Simulation summary

Within r2SCAN, Y2PtCu3Ge4 (P-4m2) is found to have a shortest Cu–Ge bond length of 2.34 Å, a shortest Pt–Ge bond length of 2.49 Å and a shortest Y–Ge bond length of 3.14 Å.

C12H8FeN4S2 (C2/c) was studied in r2SCAN+rVV10, where its shortest C–H bond length equals 1.08 Å, its shortest C–N bond length equals 1.17 Å, its distance between nearest carbon atoms equals 1.38 Å, its shortest C–S bond length equals 1.64 Å and its shortest Fe–N bond length equals 1.88 Å.

Within r2SCAN, TlH2AsO4 (I-42d) is found to have a shortest H–O bond length of 1.20 Å, a shortest As–O bond length of 1.70 Å and a shortest Tl–O bond length of 2.91 Å.

Ce3Cu4Sn4 (Immm) was studied in r2SCAN, where its distance between nearest copper atoms equals 2.53 Å, its shortest Cu–Sn bond length equals 2.65 Å and its shortest Ce–Sn bond length equals 3.12 Å.

Within r2SCAN, RhPt6Zn (P4/mmm) is found to have a distance between nearest platinum atoms of 2.75 Å, a shortest Pt–Zn bond length of 2.75 Å and a shortest Rh–Pt bond length of 2.76 Å.

NbAs (P6_3/mmc) was studied in r2SCAN, where its shortest Nb–As bond length equals 2.63 Å.

Within r2SCAN, AuSn2 (Pnnm) is found to have a shortest Au–Sn bond length of 2.74 Å.

ThAu (Cmcm) was studied in r2SCAN, where its distance between nearest gold atoms equals 2.96 Å and its shortest Th–Au bond length equals 3.11 Å.